Calculated properties

| Compound | Space group | Theory | Mean distance between the sulfur site and the 2 closest atoms [angstrom] |
|---|---|---|---|
| RbCrS2 | C2/c | r2SCAN | 2.239 |